| crystal | space group | method | result |
|---|---|---|---|
| Ca2 O4 V1 | I4/mmm | DFT (LDA) | near-Fermi-level density of states (DOS, window half-width ≈ 0.2 eV) 0.329 states/eV per atom; spin polarization ratio near the Fermi energy 71.75 %; largest atomic spin magnetic moment 0.526 μB |
| BaAg5 | F-43m | HISS | near-Fermi-level density of states (DOS, window half-width ≈ 0.2 eV) 0.600 states/eV per atom |